First-principles data

Crystal  Symmetry  Theory  Mean interband ε″ (800–2500 nm)
TiPd2Au3  P21/m  r2SCAN meta-GGA  42
Sc2AlSi  Amm2  r2SCAN meta-GGA  23
ZrPt5  Cmmm  r2SCAN meta-GGA  38
Pd3Cu2Al  Cmmm  r2SCAN meta-GGA  33
YNiGa6  P4/mmm  r2SCAN meta-GGA  42
Cu5Au6Zn  Immm  r2SCAN meta-GGA  7.3
Sc2Ir5ZnB2  P4/mbm  r2SCAN meta-GGA  17
VMn5Al4  P4/mmm  r2SCAN meta-GGA  24
ZrNbTe3  C2/m  r2SCAN+rVV10  11
SrPtZn  Pnma  r2SCAN meta-GGA  25
ZrAu2Al2  P4/nmm  r2SCAN meta-GGA  29
CuAg5  P4/mmm  r2SCAN meta-GGA  3.3
Nd2Zn6Ge3  P-62m  r2SCAN meta-GGA  20
ScHf2Sn  Cmcm  r2SCAN meta-GGA  33
ZrCrMn  Imma  r2SCAN meta-GGA  40
BaMnRuAs2  I-4m2  r2SCAN meta-GGA  15
Ti5Ir6Cu  Immm  r2SCAN meta-GGA  23
Mg5RhAu2In2  P4/mbm  r2SCAN meta-GGA  55
LaMgNiGa2  Imm2  r2SCAN meta-GGA  35
YPt3P  I4mm  r2SCAN meta-GGA  32
Zr3Si2  P4/mbm  r2SCAN meta-GGA  28
Zr5Ge4  P63/mcm  r2SCAN meta-GGA  25
Ca2IrPtGe4  Amm2  r2SCAN meta-GGA  24
Ag2PtIn  P4/mmm  r2SCAN meta-GGA  27
RuIn2  P4/mmm  r2SCAN meta-GGA  6.4
Ti3AuIn2  P4/mmm  r2SCAN meta-GGA  32
Sc3CuZn2  P4/mmm  r2SCAN meta-GGA  14
ScNiRu2C  P4/mmm  r2SCAN meta-GGA  25
BaCuMg2Se4  Cmcm  r2SCAN meta-GGA  4.7
Mg2Pd8In  C2/m  r2SCAN meta-GGA  40
Ba4CaAl5Sn  P-6m2  r2SCAN meta-GGA  23
Ca2Pd4SbAs3  P-4m2  r2SCAN meta-GGA  37